Computed values

Within RPBE at r2SCAN's lattice, the complex formed by interstitial H and B substituting for Mg (H<sub>i</sub>–B<sub>Mg</sub>) in MgO (0 charge state, C_3v configuration) is found to have a length of the defect's B-H bond of 1.142 Å.
Within r2SCAN+rVV10, a B atom (in BH2; bonded to 2 H, and to O of the surface) of reacted B2H6 (split into B2H5 (on Mo and O) and H (on Mo)) on (110) surface of molybdenum with a 2×1 superstructure of oxygen in threefold hollows at half-monolayer coverage (coverage 0.89 × 10¹⁴ cm⁻²) (remark: other products may be lower) is found to have a bond distance R(B–H) of 1.20 Å, a B(adsorbate)-O(surface) bond distance of 1.46 Å and a vertical position with respect to the top non-H surface atom prior to adsorption of 1.6 Å.
Within r2SCAN+rVV10, a B atom (in BH; bonded to H, and to 3 Ir of the surface) of reacted BH3 (split into BH (on Ir) and 2 × H (on Ir)) on adsorbate-free Ir(111) (coverage 0.98 × 10¹⁴ cm⁻²) (remark: other products may be lower) is found to have a bond distance R(B–H) of 1.19 Å, a shortest B–Ir bond length to the surface of 2.10 Å, a longest B–Ir bond length to the surface of 2.14 Å and a vertical position with respect to the top non-H surface atom prior to adsorption of 1.5 Å.